{"compound": "ZrO2 in the monoclinic P21/c structure, cation sublattice 12.5% occupied by Nb and 3.12% vacant to compensate the dopant charge", "system": "fully relaxed, single Zr27Nb4O64 SQS", "method": "HSE06 hybrid DFT", "remark": "not checked against measurements", "pseudocubic short-axis length [Å]": 5.130, "intermediate pseudo-cubic cell parameter [Å]": 5.185, "longest cell edge in the pseudocubic setting [Å]": 5.300}
{"compound": "coherent, periodic multilayer of rock-salt-type MgO and BeO with layers parallel to (111)", "system": "4/2 periodicity in cation planes, stress-free cell, space group P1, pseudocubic frame with a ≤ b ≤ c", "method": "PBEsol on r2SCAN+rVV10 geometries", "remark": "not checked against measurements; the rock-salt cell is partly reconstructed; functionals give different space groups", "average magnesium Born charge along a [e]": 1.98, "average Z*bb(Mg) [e]": 1.97, "site-averaged BEC of Mg along c [e]": 2.00, "average beryllium Born charge along a [e]": 1.76, "average Z*bb(Be) [e]": 1.76, "site-averaged BEC of Be along c [e]": 1.82}
{"compound": "interstitial H in amorphous InGaZnO4 of low density (5.24 g/cm³)", "system": "168-atom sample no. 3, Fermi level at the conduction band minimum, against ½H2", "method": "HSE06 (relaxed in HSE06)", "remark": "a learned potential made the glass; the activation energy is too high, to judge by measurements", "E_form,min + E_mig (long-range), charge +1 [eV]": 0.15}
{"compound": "isolated neutral He–Ta atom pair", "system": "different orbitals for different spins, lowest state found", "method": "scalar-relativistic Hartree-Fock", "remark": "unlike r2SCAN's", "twice the total spin projection (2S_z) at 0.45 Å": 5, "twice the total spin projection (2S_z) at 1.3 Å": 5, "twice the total spin projection (2S_z) at 1.4 Å": 5, "twice the total spin projection (2S_z) at 1.5 Å": 5, "twice the total spin projection (2S_z) at 2 Å": 5, "twice the total spin projection (2S_z) at 2.2 Å": 5}
{"compound": "a 4-atom Sb cluster on Si(111), with one H on each top Si atom", "system": "lowest flat-lying form", "method": "r2SCAN+rVV10", "remark": "the flat form isn't level", "shortest Sb-Sb bond length in the cluster [Å]": 2.77, "shortest bond length to surface H [Å]": 3.07, "cluster net charge from Bader analysis [e]": 0.07, "net Hirshfeld spin moment of the cluster [μB]": 0.0, "adhesion energy of the cluster to the support, without cluster relaxation energy (positive = attractive) [eV]": 0.43}
{"compound": "chlorinated monoclinic HfO2 (-111) slab, with terminal Cl at 2.3 per nm² and bridging Cl at 6.9 per nm²", "system": "etch step *HfCl2 + *O + HF(g) + HF(g) → *HfCl2-F + *O-H + HF(g) (HF splitting its H-F bond over HfCl2 and O, with a second HF as the proton's relay), at a site where one Hf atom starts bonded to O at 1.98, O at 2.03, O at 2.06, O at 2.17, O at 2.31, Cl at 2.42, Cl at 2.73 Å, 1.31 nm² cell", "method": "RPBE//r2SCAN+rVV10", "remark": "not checked against measurements; a better way to the gas may need less; includes the strain of a crowded layer", "reaction energy of the product desorption step [eV]": 0.22}
{"compound": "single Sb atom on freestanding pristine monolayer 1H-MoTe2", "system": "adsorbed state, relaxed", "method": "r2SCAN+rVV10", "remark": "this method missed its lab check", "out-of-plane distance from the center plane of the sheet [Å]": 4.40}
{"compound": "amorphous SiO2 with 4.1×10¹⁴ OH/cm²", "system": "bis(cyclopentadienyl)cobalt adsorbed on a full inhibitor layer of bis(dimethylamino)dimethylsilane (bound by SiMe2(NMe2)2 + H* → SiC4H12N* + C2H7N; 2.1 per nm²), 1.45 nm² periodic slab model", "method": "transition-state theory on HSE06-D3(BJ)//r2SCAN+rVV10", "remark": "not checked against measurements; one patch of a glass that a learned potential made; the slab has a lower form; with estimated vibrations", "activation energy of non-dissociative desorption at 250 °C (Arrhenius) [eV]": 0.65, "decadic logarithm of the molecular desorption rate constant in s⁻¹ at 150 °C": 8.4, "decadic logarithm of the molecular desorption rate constant in s⁻¹ at 250 °C": 9.9, "decadic logarithm of the molecular desorption rate constant in s⁻¹ at 350 °C": 10.9}